Task: estimate the HSE06 result for an Ag-on-Mg substitution in ordered Mg0.125Zn0.875Se [No. 216] (an ordered alloy) (remark: a lower state may be missing).
Answer: 300 K emission peak width (FWHM) for capture of a CBM electron by the 0 charge state 0.23 eV

Task: estimate the harmonic transition-state theory on r2SCAN+rVV10//rev-vdW-DF2 result for Al(acac)(CH3)(a) → Al(CH3)(a) + acac(a) on platinum (111) (acac: acetylacetonate) (remark: the same calculation in rev-vdW-DF2 missed its lab check on barriers; DFT didn't follow the whole path).
Answer: log10(kf/s⁻¹) at 200 °C -2.0, log10(kf/s⁻¹) at 300 °C 0.7, log10(kf/s⁻¹) at 400 °C 2.7 and log10 of the reverse reaction rate per site in s⁻¹ at unit coverages and 300 °C 10.9

Task: estimate the r²SCAN result for a free-standing (100) slab, 1.68 nm thick, of PtSi [No. 62] (24 atomic layers, both faces Si-terminated and cut 0.96 Å above the next Pt layer) (remark: not checked against measurements).
Answer: E − E_bulk per atom at 0 K 0.176 eV/atom and energy relative to bulk, normalised to the nominal surface area (T = 0 K) 1.57 J/m2

Q: What does LAK on r2SCAN geometries give for an In atom (bonded to 5 O; 2.92 Å from the defect) at interstitial H (charge -1; as a hydroxyl; nearest metals In at 2.3 Å, In at 2.4 Å, In at 2.7 Å, In at 2.9 Å and In at 2.9 Å) in amorphous indium gallium oxide with an atomic In:Ga ratio of 3:1 (remark: such values missed their lab check, which had only other elements; a learned potential made the glass; metals trap two of the electrons, and in HSE06 such forms are almost never as stable as charge +1)?
A: The quadrupole coupling constant C_Q of ¹¹⁵In is 206 MHz.